Simulation summary

formula; case; method; d(Si_ads–Ir_surf), shortest [Å]; shortest Si_ads–Si_surf distance [Å]; d(H_ads–Si_surf), shortest [Å]; d_max(Si-H) within the adsorbate [Å]; longest Si–Si bond in the adsorbed species [Å]
SiH3SiH2SiH2 adsorbed on Si-terminated IrSi(011) (axes b < a < c) precovered with 4.4 PF3 per nm²; 1.57 nm² cell; rev-vdW-DF2; 2.37; 2.57; 1.73; 1.60; 2.63